Simulation summary

The etch step (*NH)SiF(CH3)2 + HF(g) + H2O(g) → *NH2 + H2O(g) + SiF2(CH3)2(g) (HF breaking the last Si-N back bond, with H2O as the proton's relay) on low-cristobalite SiO<sub>2</sub>(101) carrying 4.9 single silanol (≡Si–OH) sites per nm² (1.63 nm² supercell) was studied in transition-state theory on HSE06-D3(BJ)//r²SCAN+rVV10 (remark: r2SCAN+rVV10 missed its lab check on barriers; a higher saddle may lie on the way; the products lie above the transition state), where its log10 of the rate constant in s⁻¹ for reaction from the adsorbed state at 25 °C equals -1.5, its log10 of the rate constant in s⁻¹ for reaction from the adsorbed state at 250 °C equals 4.4 and its log10 of the rate constant in s⁻¹ for reaction from the adsorbed state at 600 °C equals 7.5.